Calculated properties

With rVV10, we obtain for the (001) surface of UAs (Fm-3m) (17.1 Å film) a near-Fermi-level density of states (DOS, window half-width ≈ 0.2 eV) of 2.205 states/eV per atom, a spin polarisation in the vicinity of the Fermi level of 72.25 % and a largest single-site spin moment (m_max) of 2.062 μ_B.
Calculations on the cubic AlMgNiRu(110) surface (F4̄3m, no. 216) (film 16.8 angstroms in thickness) with PBEsol (remark: doubtful) yield a near-Fermi-level density of states (DOS, window half-width ≈ 0.2 eV) of 0.620 states/eV per atom.
With r2SCAN, we obtain for the (101) surface of CaZr4Zn5 (P4/mmm) (9.9 Å film) a near-Fermi-level density of states (DOS, window half-width ≈ 0.2 eV) of 0.812 states/eV per atom.
With PBEsol, we obtain for the tetragonal AuP₄Sn₅(100) surface (I4/mmm, no. 139) (film 3.9 angstroms in thickness) (remark: doubtful) a near-Fermi-level density of states (DOS, window half-width ≈ 0.2 eV) of 0.423 states/eV per atom.
Calculations on the (10-10) surface of La2Ir (P-3m1) (10.9 Å film) with HSE06 yield a near-Fermi-level density of states (DOS, window half-width ≈ 0.2 eV) of 0.873 states/eV per atom.
Calculations on the hexagonal CaGe₃V(101̄0) surface (P6₃/mmc, no. 194) (film 15.9 angstroms in thickness) with LDA yield a near-Fermi-level density of states (DOS, window half-width ≈ 0.2 eV) of 0.384 states/eV per atom.
Calculations on rhombohedral C₂Hf₃ (R3̄m, no. 166) with MS-PBEl yield a near-Fermi-level density of states (DOS, window half-width ≈ 0.2 eV) of 0.471 states/eV per atom.
Calculations on tetragonal Mo₈Ti (I4/mmm, no. 139) with rev-vdW-DF2 yield a near-Fermi-level density of states (DOS, window half-width ≈ 0.2 eV) of 0.542 states/eV per atom.
With PBEsol, we obtain for orthorhombic CrIr₅ (Cmmm, no. 65) a near-Fermi-level density of states (DOS, window half-width ≈ 0.2 eV) of 0.777 states/eV per atom, a spin polarisation in the vicinity of the Fermi level of 19.41 %, a Voigt–Reuss–Hill shear modulus of 237.6 GPa, a VRH-averaged elastic modulus E of 584.9 GPa, a largest single-site spin moment (m_max) of 1.150 μ_B and a Voigt-Reuss-Hill Poisson ratio ν_VRH of 0.231.
With SG4, we obtain for the cubic AlNbNiRu(110) surface (F4̄3m, no. 216) (film 4.3 angstroms in thickness) a near-Fermi-level density of states (DOS, window half-width ≈ 0.2 eV) of 1.059 states/eV per atom.
Calculations on the tetragonal Ir₃Si(101) surface (I4/mcm, no. 140) (film 4.4 angstroms in thickness) with vdW-DF2 yield a near-Fermi-level density of states (DOS, window half-width ≈ 0.2 eV) of 1.109 states/eV per atom.
Calculations on a film, in (010) orientation, of GeIn₅ (slab thickness of about 8 Å) with HSE06 yield a near-Fermi-level density of states (DOS, window half-width ≈ 0.2 eV) of 0.352 states/eV per atom.
With PBEsol, we obtain for a film, in (100) orientation, of BaIn₃Mg (thickness ≈ 7 Å, Al substituted for the outermost In) a near-Fermi-level density of states (DOS, window half-width ≈ 0.2 eV) of 0.730 states/eV per atom.
With LDA, we obtain for monoclinic AlAs₂Ga₃N₂ (Cm, no. 8) a near-Fermi-level density of states (DOS, window half-width ≈ 0.2 eV) of 0.126 states/eV per atom.
Calculations on orthorhombic Au₅Cu (Cmmm, no. 65) with PBEsol yield a near-Fermi-level density of states (DOS, window half-width ≈ 0.2 eV) of 0.267 states/eV per atom.
Calculations on rhombohedral AlInTe₂ (R3m, no. 160) with r2SCAN yield a near-Fermi-level density of states (DOS, window half-width ≈ 0.2 eV) of 0.182 states/eV per atom and an avg. Fermi velocity v_F of 5.694 10⁵ m/s.
With r2SCAN, we obtain for the rhombohedral Co₂Cu₂Ni(101̄1) surface (R3̄m, no. 166) (film 6.4 angstroms in thickness) a near-Fermi-level density of states (DOS, window half-width ≈ 0.2 eV) of 0.741 states/eV per atom, a spin polarisation in the vicinity of the Fermi level of -61.49 % and a largest single-site spin moment (m_max) of 2.057 μ_B.
With r2SCAN, we obtain for the tetragonal CuHfSc₂(110) surface (P4/mmm, no. 123) (film 4.4 angstroms in thickness) a near-Fermi-level density of states (DOS, window half-width ≈ 0.2 eV) of 1.185 states/eV per atom.
Calculations on the tetragonal Ag₂RuSc₃(110) surface (P4/mmm, no. 123) (film 4.6 angstroms in thickness) with HSE06 (remark: doubtful) yield a near-Fermi-level density of states (DOS, window half-width ≈ 0.2 eV) of 0.563 states/eV per atom.
With HSE06, we obtain for the cubic CrGa₆La₂(110) surface (Fm3̄m, no. 225) (film 9.4 angstroms in thickness) (remark: not the ground state) a near-Fermi-level density of states (DOS, window half-width ≈ 0.2 eV) of 0.363 states/eV per atom, a spin polarisation in the vicinity of the Fermi level of -7.70 % and a largest single-site spin moment (m_max) of 3.920 μ_B.
Calculations on TaNbSn (I4mm) with r2SCAN yield a near-Fermi-level density of states (DOS, window half-width ≈ 0.2 eV) of 0.419 states/eV per atom and an avg. Fermi velocity v_F of 4.829 10⁵ m/s.
With PBEsol, we obtain for the tetragonal Pt₂Rh₅(100) surface (I4/mmm, no. 139) (film 4.0 angstroms in thickness) a near-Fermi-level density of states (DOS, window half-width ≈ 0.2 eV) of 2.399 states/eV per atom.
With PBEsol, we obtain for the trigonal Co₂Y₃(101̄0) surface (P3̄m1, no. 164) (film 11.9 angstroms in thickness) a near-Fermi-level density of states (DOS, window half-width ≈ 0.2 eV) of 0.807 states/eV per atom.
With BLYP, we obtain for the L12 titanium trialuminide(111) surface (Pm3̄m, no. 221) (film 9.1 angstroms in thickness) a near-Fermi-level density of states (DOS, window half-width ≈ 0.2 eV) of 0.405 states/eV per atom.
With r2SCAN, we obtain for the tetragonal Hf₈Sn(100) surface (I4/mmm, no. 139) (film 9.5 angstroms in thickness) (remark: doubtful) a near-Fermi-level density of states (DOS, window half-width ≈ 0.2 eV) of 1.090 states/eV per atom.
Calculations on a film, in (100) orientation, of Ni₂SbZr₂ (around 10 Å in thickness, indices relative to the ordered structure's axes, outermost Ni exchanged for Au) with r2SCAN yield a near-Fermi-level density of states (DOS, window half-width ≈ 0.2 eV) of 0.569 states/eV per atom.
Calculations on hexagonal BaCuSi (P6̄m2, no. 187) with AM05 yield a near-Fermi-level density of states (DOS, window half-width ≈ 0.2 eV) of 0.740 states/eV per atom and an avg. Fermi velocity v_F of 3.947 10⁵ m/s.
With PBEsol, we obtain for a (001) film of Hf2IrPd (about 9 Å thick (on the ordered crystal's own axes), with Ni for the outermost Ir) a near-Fermi-level density of states (DOS, window half-width ≈ 0.2 eV) of 0.897 states/eV per atom.
Calculations on the monoclinic GaIn₂Sb₃(001) surface (C2/m, no. 12) (film 16.8 angstroms in thickness) with r2SCAN yield a near-Fermi-level density of states (DOS, window half-width ≈ 0.2 eV) of 0.448 states/eV per atom.
With HSE06, we obtain for the tetragonal BaGaZn₃(100) surface (I4mm, no. 107) (film 4.5 angstroms in thickness) a near-Fermi-level density of states (DOS, window half-width ≈ 0.2 eV) of 0.518 states/eV per atom.
Calculations on the tetragonal AgZn₄(110) surface (I4/m, no. 87) (film 13.0 angstroms in thickness) with PBEsol yield a near-Fermi-level density of states (DOS, window half-width ≈ 0.2 eV) of 0.323 states/eV per atom.
Calculations on the tetragonal HfMgZn(100) surface (P4/nmm, no. 129) (film 8.0 angstroms in thickness) with HSEsol+SOC yield a near-Fermi-level density of states (DOS, window half-width ≈ 0.2 eV) of 0.463 states/eV per atom.